First-principles data

The Sc_Si–C_i center in 4H-SiC (4H polytype, charge -2, spin 1/2, on the quasi-cubic site of Si, about Cs symmetry, nucleus: C with 4 Si at 1.87 to 1.90 Å, 3.04 Å from the atom with the most spin, mean of 2 alike) was studied in r2SCAN on HSE06 geometries (remark: in a test radical the isotropic part was over 25% off the all-electron value), where its carbon-13 contact hyperfine coupling equals 21.3 MHz and its dipolar ¹³C hyperfine coupling constant T (A∥ = a_iso + 2T) equals 1.15 MHz.